a (100)-oriented beta-tin-type indium(III) antimonide surface (17.9 Å film) was studied in revPBE, where its density of states at the Fermi energy equals 0.510 states/eV per atom.
Within r²SCAN, a (110) film of WGeSi (about 14 Å thick) is found to have a density of states at the Fermi energy of 0.537 states/eV per atom.
Within PBE+D3(BJ), a two-dimensional (2D) nanosheet of SnCuO2 (P4mm) (4 layers) is found to have a density of states at the Fermi energy of 0.299 states/eV per atom.
Within revPBE, the (11-20) surface of TaMoCN (P3m1) (8.8 Å film) (remark: doubtful) is found to have a density of states at the Fermi energy of 0.335 states/eV per atom.
MgP2TiS6 (C2) was studied in PBE+rVV10L (remark: not the ground state), where its density of states at the Fermi energy equals 0.413 states/eV per atom, its spin polarization near the Fermi level equals 51.84 % and its maximum atom-resolved spin moment equals 1.173 Bohr magnetons.
Within optB88-vdW, a (11-20) slab of NbSiC2 (about 8 Å thick, with Ta for the outermost Nb) is found to have a density of states at the Fermi energy of 0.245 states/eV per atom.
A sheet of NbSSe (P63mc) (1 layer) was studied in PBE+rVV10L, where its density of states at the Fermi energy equals 0.963 states/eV per atom.
Within PBEsol, a (001)-oriented barium monosilicide surface (Cmcm) (4.1 Å film) is found to have a density of states at the Fermi energy of 1.043 states/eV per atom.
The (100) surface of TaMo (Cmmm) (6.5 Å film) was studied in PBE, where its density of states at the Fermi energy equals 1.726 states/eV per atom.
Within rSCAN, the (001) surface of rock-salt AlAs (Fm-3m) (13.1 Å film) (remark: doubtful) is found to have a density of states at the Fermi energy of 0.366 states/eV per atom.
a (11-20)-oriented YAl2Si2 surface (P-3m1) (8.4 Å film) was studied in r²SCAN+SOC (remark: doubtful), where its density of states at the Fermi energy equals 0.575 states/eV per atom.
The (010) surface of AgSe (C2/c) (6.2 Å film) was studied in PBE, where its density of states at the Fermi energy equals 0.909 states/eV per atom.